Simulation summary

crystal, symmetry, system, theory, remark, result
amorphous InGaZnO4, -, "O atom (neighbours Ga at 1.82 Å (which has 4 O), Zn at 1.95 Å (4 O), In at 2.12 Å (6 O); 3.06 Å from the defect) at an O vacancy holding one H (charge -1; as H on metal; the missing O was bonded to 1 In and 3 Ga; nearest metals Ga at 2.0 Å, Ga at 2.2 Å, Ga at 2.5 Å, In at 2.5 Å and In at 2.9 Å)", r2SCAN meta-GGA, "not checked against measurements; a learned potential made the glass; metals trap two of the electrons, and in HSE06 such forms are almost never as stable as charge +1; without the cell's charged background, about 0.2 eV higher per unit of positive charge; with the core hole its sign may differ", initial-state O 1s binding-energy shift (relative to its element's mean in the defect-free film) -0.36 eV; initial-state O 1s binding-energy shift (relative to the same atom without the defect) -0.47 eV
non-crystalline Ga-Zn oxide of metal composition Ga:Zn = 5:1, -, "Ga atom (neighbours O at 1.86, 1.92, 1.92, 1.94 and 2.02 Å; nearest metal Ga at 2.82 Å; 4.04 Å from the defect) at interstitial H (charge 0; as H on metal; nearest metals Ga at 2.0 Å, Ga at 2.4 Å, Ga at 2.9 Å, Ga at 3.0 Å and Ga at 3.0 Å)", r2SCAN meta-GGA, a learned potential made the glass; this method's Ga and In couplings were 30 to 70% too small in two measured radicals; the isotropic part lacks core polarization; this form is never the stable one in HSE06, isotropic ⁶⁹Ga hyperfine coupling 22.8 MHz; principal ⁶⁹Ga hyperfine value (smallest in size) 20.4 MHz; principal ⁶⁹Ga hyperfine value (middle in size) 20.8 MHz; principal ⁶⁹Ga hyperfine value (largest in size) 27.2 MHz
a shorted capacitor of polar (Pca21) Hf0.5Zr0.5O2 (001) between Ti-ended TiN(111) electrodes, -, "8 cation planes thick, ordered alloy, rock-salt TiN strained to fit the film, abrupt single-domain model, polarization counted from cubic fluorite, with 1/6 O removed for each outermost cation at its top interface, polarized toward the top interface", PBEsol on r2SCAN+rVV10 geometries, "the same calculation in HSE06 missed its lab check; a band edge is near the Fermi level in r2SCAN+rVV10, so carriers may spill into the film", electron barrier (interface that the polarization points away from) 0.70 eV; electron barrier (interface that the polarization points toward) 0.27 eV; hole barrier (interface that the polarization points away from) 3.32 eV; hole barrier (interface that the polarization points toward) 3.75 eV
cristobalite-like GeSe2, I-42d, W on Ge's site, DD-RSH-CAM, -, zero phonon line (electron capture at charge +1) 1.66 eV; relaxation energy (electron capture at charge +1) 0.31 eV; mean phonon energy (electron capture at charge +1) 26 meV; lower bound on the Huang Rhys factor (electron capture at charge +1) 11.8; classical barrier to nonradiative capture (electron capture at charge +1) 1.47 eV; emission peak if radiative (electron capture at charge +1) 1.35 eV
beta-Si3N4 (0001) surface bearing 6.0 NH2 and 6.0 NH per nm², -, "etch step F2(g) → 2 F (near the surface, with no covalent bond to it), with none of the surface's bonds parted (the first reaction of F2 near the Si-N back bond of (*N)2SiF2; once the site has reacted with 1 HF; the site also has a dative bond to *NH2), 1.50 nm² surface cell", r2SCAN+rVV10, not checked against measurements; its electronic state is in doubt, reaction energy (from the separated reactants to the product) -1.51 eV
gallium(III) arsenide, -, "interstitial B diffusion, path: the lowest for long-range travel, charge -1", r2SCAN meta-GGA, a rival form or path lies close; this method missed its lab check, lowest principal value of the saddle's elastic dipole less the ground state's orientation average (positive if it expands the crystal) -1.3 eV; middle principal value of the saddle's elastic dipole less the ground state's orientation average (positive if it expands the crystal) 0.0 eV; highest principal value of the saddle's elastic dipole less the ground state's orientation average (positive if it expands the crystal) 3.9 eV
BHN(CH3)2 adsorbate on Mo(321), -, -, r2SCAN+rVV10//rev-vdW-DF2, the same calculation in rev-vdW-DF2 missed its lab check, "formation energy (against BH3(g), NH3(g), CH4(g) and H2(g)) -1.83 eV"
amorphous HfO2 with 6.7 OH per nm², -, "reaction O-H* + MoO2Cl2 → O-MoO2Cl* + HCl at a full inhibitor layer of (dimethylamino)trimethylsilane (bound by SiMe3(NMe2) + H* → SiC3H9* + C2H7N; 2.5 per nm²), 1.19 nm² cell, gas at 10 Pa", transition-state theory on rev-vdW-DF2//r2SCAN+rVV10, not checked against measurements; an unconfirmed saddle; one patch of a glass that a learned potential made; with estimated vibrations, Arrhenius activation energy of the reaction from the adsorbed state (400 °C) 0.82 eV; log10 of the rate constant of the reaction from the adsorbed state in s⁻¹ (400 °C) 7.0; log10 of the reaction probability per collision (400 °C) -4.9
Ruddlesden-Popper Sr3Ti2O7 with 2 Sn for Ti in 2 formula units, -, "lowest arrangement found, stress-free, space group P21/m, the ideal Ruddlesden-Popper cell's axes a ≤ b", r2SCAN+rVV10, not checked against measurements, lattice constant a 3.976 Å; lattice constant b 3.976 Å; lattice constant c 20.412 Å; volume per formula unit 161.35 Å³; mean bond angle at the anions that join octahedra 171.1 degrees; largest deviation of a cell angle from 90° 0.3 degrees
t-Hf0.5Zr0.5O2:Er (P42/nmc) with 12.5% Er on the cation sublattice and 3.12% charge-compensating V_O on the O sublattice, -, "fully relaxed Hf14Zr14Er4O62 supercell, one special quasi-random structure", HSE06 hybrid DFT, "not checked against measurements; the tetragonal cell is distorted, and is tetragonal only on average", mean optical permittivity 4.48
"In-substituted AlN in the zinc blende structure, with an In cation site fraction of 33.3%", -, "fully relaxed Al32In16N48 supercell, one special quasi-random structure", r2SCAN+rVV10, -, effective coordination number of Al 4.0; mean bond length of Al 1.906 Å; effective coordination number of In 4.0; mean bond length of In 2.132 Å; effective coordination number of N 3.7; mean bond length of N 1.950 Å
wurtzite AlN with Lu on 8.33% of the cation sites, -, "(0001) film at -3% biaxial strain, one quasi-random Al44Lu4N48 cell, single domain", DFT-LDA, not checked against measurements, "piezoelectric constant e33 1.17 C/m²; piezoelectric constant e31 -0.79 C/m²; piezoelectric constant e15 -0.58 C/m²; piezoelectric constant e31,f of a clamped film -1.18 C/m²"